Calculated properties

Mg11 Ni1 Y1 in No. 12 by r2SCAN => total magnetic moment per atom 0.00 μ_B/atom
Co7 Ga16 Ti6 in No. 139, (103) slab by r2SCAN => γ_surf 1.64 J m⁻²
Cd1 Mg1 P4 Si2 in No. 82, (110) slab by r2SCAN+rVV10 => γ_surf 0.99 J m⁻²
BaGe7P12 in R-3 by r2SCAN+rVV10 => shear modulus μ 39 GPa, Young's modulus (Y) 94 GPa
Cu1 Pd6 Pt1 in No. 225, (111) slab, sites: 1 by RPA, on RPBE's structures => ΔE_O* (RPA) 0.94 eV
TaNb7Si8O32 in I-42m by r2SCAN (remark: the magnetic order is undecided) => total magnetic moment per atom 0.00 μ_B/atom
Si3 Sr2 Zn1 in No. 69, (012) slab by r2SCAN => γ_surf 0.74 J m⁻²
Al8 Ge1 in No. 139, C_i center by r2SCAN => ΔV_rel(C_i) 5.9 Å³, change in total magnetization of the cell upon insertion of one C atom 0.00 Bohr magnetons
Hg4CdTeSe4 in I-4m2 by r2SCAN+rVV10 => ρ_calc 7.52 g/cc, energy relative to the most stable decomposition products 23 meV per atom, cohesive energy (E_coh) 2.07 eV/atom, DOS at EF 0.01 per eV per atom
S1 Si1 Te1 in No. 12 by DD-RSH-CAM with spin-orbit coupling => calculated DD-RSH-CAM direct–fundamental gap difference Eg,dir − Eg 0.40 eV
Dy2Zr2N3 in C2/m by r2SCAN (remark: 4f moments left out) => total magnetic moment per atom 0.00 μ_B/atom
As1 K1 Sn1 in No. 186 by r2SCAN+rVV10 => ρ_calc 4.16 g/cc, energy relative to the most stable decomposition products -36 meV per atom, cohesive energy (E_coh) 2.99 eV/atom
scandium monogermanide (ScGe) in No. 63 by r2SCAN => electrical resistivity due to phonon scattering at 300 K in the direction of highest conductivity, calculated with r²SCAN 10.93 μΩ·cm, resistivity ratio of the least conductive to the most conductive direction at the r2SCAN level 5.73, ρph(77 K) from Ziman's formula with r2SCAN 2.67 μΩ·cm, temperature coefficient of the phonon-limited resistivity at 300 K in r2SCAN 0.377 % per K, r2SCAN Drude scattering time τ at 300 K 14.2 fs, r2SCAN plasma frequency 3.98 eV
O3 Rb3 Y1 in No. 12 by r2SCAN => calculated direct band gap 2.58 eV
AsTeSe4 in C2/m, (111) surface by r2SCAN+D3 => γ_surf 0.28 J m⁻²
Co1 Mg3 O36 V16 in No. 79 by r2SCAN+U => bulk modulus B 81 GPa
As3 Ge2 Sn1 in No. 12 by optB86b-vdW => ρ_calc 5.44 g/cc, energy relative to the most stable decomposition products 38 meV per atom, DOS at EF 0.01 per eV per atom
Ga1 K1 Te2 in No. 122 by HSE06+D3 => calculated E_gap 2.15 eV
Cd1 Te4 Zn3 in No. 121 by r2SCAN => enthalpy of formation -0.56 eV/atom
Ba1 O8 P2 Si1 in No. 12 by r2SCAN+rVV10 => volume 12.3 Å3/atom
Ba1 Ge2 Ni2 in No. 139, (105) slab, spin-restricted by r2SCAN => γ_surf 0.79 J m⁻²
potassium bicarbonate (KHCO3) in No. 14 by r2SCAN+rVV10 => ρ_calc 2.28 g/cc, energy relative to the most stable decomposition products -42 meV per atom, cohesive energy (E_coh) 4.92 eV/atom; vs expt.: density 2170 kg/m³, or 2.17 g/cm³ (298 K)
Al1 As1 Cd1 Se1 in No. 160 by HSE06+D3 => calculated E_gap 2.16 eV
Ga2 S2 Se1 in No. 109, (310) slab by r2SCAN+rVV10 (remark: may be polar) => γ_surf 0.61 J m⁻²
Ba1 Cu4 S4 in No. 164 by r2SCAN => enthalpy of formation -0.60 eV/atom
SrSn3Te4 in P4/mmm, (112) surface by r2SCAN+rVV10 => γ_surf 0.40 J m⁻²
Sc5 Te2 in No. 12 by r2SCAN+rVV10 => enthalpy of formation -0.74 eV/atom
wolframite-type magnesium molybdate, (010) slab, on: cation by r2SCAN+U => adsorption energy of NH3 at a cation site -0.90 eV
Ag1 Nb1 Rb2 Se4 in No. 70, H_i center by r2SCAN+rVV10, against HSE06's band edges => deepest defect energy level (above the VBM or below the CBM, whichever is closer) 1.17 eV, donor ionization energy ΔED from the conduction band edge 1.17 eV, acceptor CTL w.r.t. VBM 1.49 eV, formation energy of H_i⁺ at the VBM 0.69 eV
CuInTe2 in I-42d, (101) surface by r2SCAN+rVV10 => γ_surf 0.53 J m⁻²
Hg1 S5 Zn4 in No. 82 by HSE06 with spin-orbit coupling where it matters, at 300 K => hole density-of-states effective mass (HSE06) 1.54 mₑ
Hg2 Mg1 Te3 in No. 9, Ni_i center by r2SCAN+rVV10, against HSE06's band edges => donor ionization energy ΔED from the conduction band edge 0.17 eV, deepest defect energy level (above the VBM or below the CBM, whichever is closer) 0.17 eV